Simulation summary

| Crystal | Symmetry | Case | Functional | Remark | Result |
|---|---|---|---|---|---|
| Bi3S4 | C2/m | (001)-oriented surface, terminated by a half-occupied layer of S, with a half-occupied layer of Bi, a half-occupied layer of S and Bi beneath | r²SCAN+rVV10 | - | outer atoms move out from slab middle (S) -0.28 Å |
| NbO2Cl | Pnma | - | r²SCAN+rVV10 | - | volume 15.9 Å³/atom |
| Er0.5Gd0.5VO4 | I41/amd | statistically disordered mixed crystal | r2SCAN meta-GGA | - | volume 13.3 Å³/atom |
| SrLaAgSeS2 | Cmcm | (001) surface, ending in half a plane of SrAgSe over S | r²SCAN+rVV10 | - | filled surface states above valence top 0.55 eV; tensile surface stress averaged over directions -0.3 N/m |
| huntite-type LaFe3(BO3)4 | - | (10-11)-oriented surface, O-terminated, with O and B beneath, from the bulk band edges | HSE06 hybrid DFT | - | ionization energy 7.52 eV |
| LiBeN2H5F4 | Pna21 | F vacancy, site 4a at -0.0 0.86 0.48 | DD-RSH-CAM | - | transition level above valence band (+2/+1) 0.52 eV; transition level below conduction band (+2/+1) 10.66 eV |
| Cu4O3 | I41/amd | neutral O vacancy, site 4a at 0 0.75 0.12, O-rich | r2SCAN meta-GGA | - | unrelaxed formation energy 3.48 eV; change of net moment 0.0 μB |
| hexagonal La2O3 | - | zirconium–germanium complex (Zr_La–Ge_La) | HSE06 hybrid DFT | the host may rearrange around Ge_La–Zr_La(+3) | net spin moment (charge +3) 1 μB |
| Sc3Ni4Si4 | Immm | (100)-oriented surface, Sc3Ni4Si4-terminated, with Sc3Ni4Si4 beneath | r2SCAN meta-GGA | - | surface energy 2.13 J/m2 |
| BaZn(CO3)F2 | P63/m | (10-12)-oriented surface, F-terminated, with O beneath | r2SCAN meta-GGA | - | filled surface states above valence top 0.97 eV; empty surface states below conduction bottom 0.25 eV; tensile surface stress averaged over directions -0.1 N/m |
| clinopyroxene MgGeO3 | - | (010)-oriented surface, terminated by 2 O, with Mg beneath | r2SCAN meta-GGA | - | tensile surface stress averaged over directions 0.9 N/m |
| Ca2YW2O8(AsO4) | I41/a | (116)-oriented surface, O-terminated, with O, O and O beneath | r2SCAN meta-GGA | - | outer atoms move out from slab middle (O) 0.01 Å |
| Ba2Bi2O7 | Imma | interstitial H | r²SCAN with HSE06 band edges | - | transition level above valence band (+1/0) 1.42 eV; transition level below conduction band (+1/0) 0.01 eV |
| ordered Ga1.75Al0.25O3 | P-1 | oxygen self-interstitial (O_i), in the growth that favours it most | r²SCAN with HSE06 band edges | further charges may be stable | formation energy with Fermi level at valence band top (charge +2) 1.58 eV; formation energy with Fermi level at valence band top (charge +1) 2.25 eV; formation energy with Fermi level at valence band top (charge 0) 3.41 eV; formation energy with Fermi level at valence band top (charge -1) 6.71 eV; formation energy with Fermi level at valence band top (charge -2) 9.81 eV |
| L-Mg2NF | - | nitrogen vacancy (V_N) | r²SCAN with HSE06 band edges | further charges may be stable | emission width at 300 K (electron capture at charge +2) 0.58 eV |
| ZrAuZnSn | Pmmm | (001)-oriented surface, ZrSn-terminated, with AuZn beneath | r2SCAN meta-GGA | - | work function 3.72 eV |
| BaC2O4·2H2O | P21/c | neutral hydrogen vacancy (V_H), site 4e at 0.46 0.24 0.47, H-rich | r²SCAN+rVV10 | - | unrelaxed formation energy 3.26 eV; change of net moment 1 μB |
| ZnIn2TeSe3 | P1 | tellurium vacancy (V_Te), in the growth that favours it most | r²SCAN+rVV10 with HSE06 band edges | - | formation energy with Fermi level at valence band top (charge +2) 1.10 eV; formation energy with Fermi level at valence band top (charge +1) 1.68 eV; formation energy with Fermi level at valence band top (charge 0) 1.55 eV; formation energy with Fermi level at valence band top (charge -1) 3.28 eV; formation energy with Fermi level at valence band top (charge -2) 4.94 eV; formation energy with Fermi level at valence band top (charge -3) 7.48 eV |
| CrNiSi | Pnma | isolated Bi solute atom | r2SCAN meta-GGA | it replaces Si | heat of solution at saturation 2.15 eV; change of volume 16.8 Å³ per solute atom |
| D03 Ta3W | Fm-3m | isolated Zr solute atom | r2SCAN meta-GGA | it replaces W | heat of solution at saturation 0.60 eV; change of volume 6.6 Å³ per solute atom |
| CaZnSi | P63/mmc | (10-10) surface, ending in half a plane of Ca over ZnSi | r2SCAN meta-GGA | - | work function 2.13 eV |
| baddeleyite (ZrO2) | - | yttrium–gallium complex (Y_Zr–Ga_Zr) | HSE06 hybrid DFT | the host may rearrange around Ga_Zr–Y_Zr(0); the host may rearrange around Ga_Zr(+1) | binding energy (positive if they attract) (Ga_Zr(+1) + Y_Zr(-1) → Ga_Zr–Y_Zr(0)) 1.66 eV |
| MnTiSb2O8 | Cmmm | (010)-oriented surface, terminated by 2 O, with MnTiSb2O4 beneath, from the bulk band edges | r²SCAN+U | - | ionization energy 6.35 eV |
| AgCuTiTe3 | C2/m | (40-1)-oriented surface, AgTe-terminated, with Te beneath | r²SCAN+rVV10 | - | tensile surface stress averaged over directions 0.2 N/m |
| TlTcBr6 | C2/m | - | r²SCAN+rVV10 | - | exfoliation energy 15.1 meV/Å²; exfoliation energy 82 meV/atom; layer ionisation energy 6.35 eV; layer electron affinity 5.85 eV |
| wurtzite GaN | - | iron interstitial defect (Fe_i), in the growth that favours it most | r²SCAN with HSE06 band edges | - | formation energy with Fermi level in mid gap 4.94 eV |
| rambergite (MnS) | - | (11-20)-oriented surface, MnS-terminated, with MnS beneath, from the bulk band edges | HSE06 hybrid DFT | - | electron affinity 2.98 eV |
| BaTiSi3O9 | P-6c2 | neutral Ba vacancy, Ba-rich | r2SCAN meta-GGA | - | unrelaxed formation energy 12.22 eV |
| In4Se3 | Pnnm | (100)-oriented surface, In-terminated, with In and InSe beneath, from the bulk band edges | HSE06 hybrid DFT | - | ionization energy 4.36 eV |
| ThNF | R-3m | interstitial H, in the growth that favours it most | r²SCAN with HSE06 band edges | further charges may be stable | formation energy with Fermi level at valence band top (charge +1) -0.36 eV; formation energy with Fermi level at valence band top (charge -1) 2.98 eV |
| BaGa2B2O7 | Cmcm | (110) surface, ending in O over GaO2, from the bulk band edges | HSE06 hybrid DFT | - | ionization energy 7.68 eV |
| MgNiO2 | I41/amd | (101) surface, ending in MgO over NiO | r²SCAN+U | - | filled surface states above valence top 0.33 eV; empty surface states below conduction bottom 0.77 eV; tensile surface stress averaged over directions 1.9 N/m |